Computed values

Task: estimate the r2SCAN+rVV10 result for ScSbSe3 (P2_1/m, #11) (calculated at 300 K).
Answer: 100 × F_cubic/F_harmonic at classical thermal displacements 19, Γ_4ph as a percentage of Γ_total for heat-carrying phonons 4 and percentage contribution of tunneling to thermal conductivity 3

Task: estimate the r2SCAN + spin-orbit coupling result for holes in lanthanum disilicate (P1, #1) (remark: The holes are so heavy that they may hop rather than move in bands, which the calculation assumes).
Answer: S at carrier concentration 1e+18 cm⁻³ and T = 900 K 806 μV K⁻¹, S at carrier concentration 1e+19 cm⁻³ and T = 900 K 607 μV K⁻¹, S at carrier concentration 1e+20 cm⁻³ and T = 900 K 409 μV K⁻¹ and S at carrier concentration 1e+21 cm⁻³ and T = 900 K 211 μV K⁻¹

Q: What does r2SCAN meta-GGA give for InAl3P4 (P-43m) (at 300 K)?
A: The lattice thermal conductivity is 36 W m⁻¹ K⁻¹, the lattice contribution to thermal conductivity in the isotopically pure limit is 36 W m⁻¹ K⁻¹, the lattice thermal conductivity at a grain size of 100 nm is 14 W m⁻¹ K⁻¹, the lattice thermal diffusivity αL is 22 mm²/s, the ρc_v is 1.61 MJ/(m³ K) and the heat-capacity-weighted anharmonic phonon linewidth as a percentage of frequency is 0.39.

Q: What does r2SCAN + spin-orbit coupling give for electrons in sodium zirconium phosphate (R-3c, #167) (remark: The electrons are so heavy that they may hop rather than move in bands, which the calculation assumes)?
A: The maximum PF/τ at 300 K is 4.2 ×10¹⁰ W/(m K² s), the maximum PF/τ at 600 K is 4.6 ×10¹⁰ W/(m K² s) and the maximum PF/τ at 900 K is 5.5 ×10¹⁰ W/(m K² s).